Computed values

crystal & theory & valence offset (film less substrate) [eV] & conduction offset (film less substrate) [eV] \\
\hline
CuSbS2 (001) with a GeSe (100) overlayer, lattice match 2 & r²SCAN+rVV10 with HSE06 band edges & 0.593 & 0.285 \\